Calculated properties

formula & case & functional & remark & segregation energy from its most stable site in bulk Cu (negative if bound) [eV] \\
\hline
Zr diffusion along the coincidence interface of Cu(111) with β-Si$_{3}$N$_{4}$(0001) & 9:1 heterointerface supercell, azimuthal angle 0°, misfit strain of -0.3% and -0.3% accommodated in Si$_{3}$N$_{4}$ & r2SCAN & this method missed its lab check; an idealized interface; may depend on the cell's width & -1.72 \\